HLE17 predicts that GeHfO<sub>3</sub> in P4mm has an optical transition energy (median) of 6.891 eV.

MGGAC predicts that the titanium platinum selenide TiPt<sub>2</sub>Se<sub>6</sub> in C2/m has an optical transition energy (median) of 2.761 eV.

HLE17 predicts that Y2ScAlN4 in I-4m2 has an optical transition energy (median) of 5.383 eV.

mBJ predicts that ordered Sr<sub>0.5</sub>Ca<sub>0.5</sub>P<sub>2</sub>O<sub>4</sub> in Cm has an optical transition energy (median) of 10.21 eV.

AK13 predicts that tetragonal BaTiO<sub>3</sub> ([100], [001] shear strain component = +5.4%) has an optical transition energy (median) of 6.503 eV.

GGA-PBEsol predicts that Ca2Si3O8 in C2/m (+0.5% biaxial strain in the (001) plane) has an optical transition energy (median) of 11.73 eV, a total energy per atom referenced to zero strain of 0.280 meV/atom and an average in-plane stress (tensile positive) of 1.164 GPa.

r2SCAN meta-GGA predicts that the hafnium selenide HfSe<sub>3</sub> in P2<sub>1</sub>/m (under biaxial strain of -2% in the (001) plane) has an optical transition energy (median) of 4.224 eV.

r2SCAN meta-GGA predicts that CdTiO3 in Pnma (+0.8% uniaxial strain along [001]) has an optical transition energy (median) of 5.503 eV, a total energy per atom referenced to zero strain of 0.506 meV/atom and a uniaxial tensile stress (negative in compression) of 2.025 GPa.

SG4 gives the aluminum tungsten nitride AlWN<sub>3</sub> in Pmc2<sub>1</sub> an optical transition energy (median) of 4.887 eV.

HSE06+BSE predicts that Mg3ZnS3Te in Pm has an optical transition energy (median) of 5.414 eV.

HSE06+BSE gives AuGaSe2 in P42/m an optical transition energy (median) of 5.411 eV.

r2SCAN meta-GGA gives Ca3In2O6 in I4/mmm an optical transition energy (median) of 7.804 eV.

r2SCAN meta-GGA gives ordered Sn<sub>0.25</sub>Ge<sub>0.5</sub>Si<sub>0.25</sub>S<sub>2</sub> in P-4 an optical transition energy (median) of 6.171 eV.

r2SCAN meta-GGA gives Ag<sub>4</sub>SiCSe<sub>6</sub> in Pm an optical transition energy (median) of 3.824 eV.

GGA-PBEsol gives BiPO4 in I41/amd an optical transition energy (median) of 7.605 eV.

rev-vdW-DF2 gives GeF4 in I-43m (at 1 GPa) an optical transition energy (median) of 12.61 eV.